anti-aligned bilayer HfS2 under interlayer sliding (initial stacking AbC AcB, final stacking AbC BaC), with -4% biaxial strain applied, stacking notation starts at the bottom, capitals mark anions
functional: HSE06-D3(BJ) on r²SCAN+rVV10 geometries
remark: not checked against measurements
change in the electrostatic potential offset (upper vacuum plateau minus lower): -106.1 mV
2D switchable OOP polarization (half the absolute change in dipole moment per area): 0.470 pC/m